DFT results

We ran r²SCAN+rVV10 on SnGaZnAs₃ in Cm and found that its net spin moment is 0.00 Bohr magnetons per atom.